Calculations on Rh2S in Fm-3m with r2SCAN yield a ΔE_f of -0.2 eV/atom.

Calculations on tetragonal Cu3BeS4 in #121 (spin-orbit: if heavy) with r2SCAN yield a line resistivity at 8 nm linewidth and 300 K (square cross-section, r2SCAN with any spin-orbit coupling correction) of 48.3 μΩ-cm.

With r2SCAN, we obtain for KLiBa2Ir2O9 in P63/mmc an average volume per atom of 14 Å3/atom.

Calculations on tetragonal HgCl2 (mercury dichloride) in #136 with r2SCAN yield a ΔE_f of -0.8 eV/atom. As measured, HgCl2 (Pnma) has a formation enthalpy of -224.3 kJ/mol (298.15 K).

Calculations on tetragonal HfZr3O8 in #121 with r2SCAN yield an average volume per atom of 11 Å3/atom.

Calculations on trigonal Ta2NbMoCN3 in #156 with r2SCAN yield a shear modulus of 235 GPa and a tensile modulus of 575 GPa.

With r2SCAN, we obtain for trigonal CsFe3Te3 in #147 a max. atomic moment of 3.08 μB, a saturation magnetisation μ_0M_s of 0.00 T and a ferromagnetic stabilization energy relative to the lowest competing magnetic order of -48 meV per magnetic atom.

With r2SCAN, we obtain for cubic Zn4OS3 in #215 a ΔE_f of -1.1 eV/atom.

Calculations on orthorhombic VO (vanadium(II) oxide) in #59 (gap: own, wavelength: 589, thickness: 500) with r2SCAN+U with independent particles and r2SCAN+U's gap, where absorption reaches 1 per μm (remark: by direct transitions alone, 0.58 eV above the indirect gap) yield an E(α = 1 μm⁻¹) of 2.86 eV.

Calculations on Hf2SnB2 in R-3m with rev-vdW-DF2 yield a mass per unit volume of 11.28 g/cm3, a decomposition energy (negative if stable) of 64 meV per atom and a density of states at the Fermi energy of 0.33 per eV per atom.

With HSE06, we obtain for Mg3Sb2 in P-3m1 a theoretical minimum vertical gap between the valence and conduction bands of 1.77 eV.

With r2SCAN, we obtain for the (111) surface plane of triclinic Li3Ni7TiO11 in #1 (remark: may be polar) an E_surf of 1.4 J m-2.

Calculations on cubic TaMo3Tc4 in #229 with PBEsol yield a shear modulus of 113 GPa and a tensile modulus of 301 GPa.

Calculations on monoclinic LiCuO2 in #14 with r2SCAN+U yield a bulk modulus B of 98 GPa.

Calculations on GaSbTe in R-3m with HSE06+D3 yield a mass per unit volume of 6.12 g/cm3 and a decomposition energy (negative if stable) of 48 meV per atom.

With r2SCAN+rVV10, we obtain for orthorhombic SrPdO3 in #62 an average volume per atom of 12 Å3/atom.